First-principles data

1. cubic Ti3W in Fm-3m: r²SCAN formation energy per atom 0.1 eV/atom